DFT results

Q: What does r²SCAN give for Nb7Zn6 (R-3m)?
A: The average partial charge on niobium by Bader partitioning is 0.45 e and the average partial charge on zinc by Bader partitioning is -0.53 e.

Q: What does r²SCAN give for Sc3SiSe2 (C2/c)?
A: The C46 is 17.8 GPa.